GeNi₅Si (space group P4/mmm), bismuth atom occupying a germanium lattice site (Bi_Ge), sublattice concentration 1/4 by AM05 → density of states within about 0.4 eV of the Fermi level 0.411 states/eV per atom